First-principles data

1. SbBSe [R-3m, No. 166], (0001)-plane biaxial strain: +4.5%: r2SCAN+rVV10 strain normal to the (0001) plane -2.025 %
2. corundum-type Mg₄Ta₂O₉, (0001)-plane biaxial strain: +0.75%: HSE06 hybrid DFT strain normal to the (0001) plane -0.430 %
3. Hf₄Al₃ [P6/mmm, No. 191], (0001)-plane biaxial strain: +1.5%: r2SCAN meta-GGA strain normal to the (0001) plane -0.796 %
4. LiAg₂PCl₆ [R3, No. 146], (0001)-plane biaxial strain: -2%: HSE06+D3 strain normal to the (0001) plane 2.951 %
5. ZnPbTi₄N₂ [P-6m2, No. 187], (0001)-plane biaxial strain: -0.8%: r2SCAN meta-GGA strain normal to the (0001) plane 0.727 %
6. Tl₃AsS₃ [R3m, No. 160], (0001)-plane biaxial strain: -1.6%: DFT (PBEsol) strain normal to the (0001) plane 1.892 %
7. InGa₆Sb₅As₂ [R3m, No. 160], (0001)-plane biaxial strain: +3%: r2SCAN meta-GGA strain normal to the (0001) plane -1.320 %
8. TiPt₂S₅Se [P3m1, No. 156], (0001)-plane biaxial strain: -1%: r2SCAN+D3(BJ) strain normal to the (0001) plane 1.452 %
9. PdNi₅Te₆Se₂ [R3m, No. 160], (0001)-plane biaxial strain: +1%: r2SCAN meta-GGA strain normal to the (0001) plane -0.982 %
10. CsPbInCl₆ [P312, No. 149], (0001)-plane biaxial strain: -1.5%: HSE06 hybrid DFT strain normal to the (0001) plane 2.215 %
11. ordered Hg₀.₃₇₅Mg₀.₆₂₅S₀.₈₇₅Se₀.₁₂₅ [P3m1, No. 156], (0001)-plane biaxial strain: -1%: r2SCAN meta-GGA strain normal to the (0001) plane 0.927 %
12. C14 TaCo₂, (0001)-plane biaxial strain: +0.5%: r2SCAN meta-GGA strain normal to the (0001) plane -0.365 %
13. InGa₂B₂Bi₅ [R3m, No. 160], (0001)-plane biaxial strain: +2.4%: r2SCAN meta-GGA strain normal to the (0001) plane -1.375 %
14. Mg₂ScNi₉ [R-3m, No. 166], (0001)-plane biaxial strain: +1%: r2SCAN meta-GGA strain normal to the (0001) plane -0.632 %
15. VGe₂ [P6₂22, No. 180], (0001)-plane biaxial strain: -1%: r2SCAN meta-GGA strain normal to the (0001) plane 0.372 %
16. Al₆N₂P₃As [P3m1, No. 156], (0001)-plane biaxial strain: -1%: r2SCAN meta-GGA strain normal to the (0001) plane 0.507 %